CoFe2O4 in Imma by r²SCAN+U => bipolar splitting energy 0.00 eV
CoCrFeO4 in #74 by r²SCAN+U => bipolar splitting energy 0.44 eV
Cr2MnO4 in #227 by r²SCAN+U => bipolar splitting energy 0.09 eV
MnF2 in P-31m by r²SCAN+U+rVV10 => bipolar splitting energy 0.00 eV